DFT results

We ran r2SCAN on HSE06 geometries on an O self-interstitial (O_i) in sapphire (Al2O3) (charge +1, spin 1/2, about C1 symmetry, nucleus: Al with 6 O at 1.75 to 1.94 Å, 1.76 Å from the atom with the most spin) (remark: the isotropic part lacks core polarization) and found that its a_iso(²⁷Al) is -20.8 MHz and its b(²⁷Al) = (A∥ − A_iso)/2 is 1.08 MHz. We ran HSE06 hybrid DFT on Ge on the N site (Ge_N) in wurtzite AlN (charge 0, spin 1/2, about C1 symmetry, nucleus: Al with 3 N at 1.87 to 1.89 Å and 1 Ge at 2.24 Å, 2.24 Å from the atom with the most spin) (remark: the isotropic part lacks core polarization) and found that its a_iso(²⁷Al) is -9.54 MHz and its b(²⁷Al) = (A∥ − A_iso)/2 is 2.00 MHz.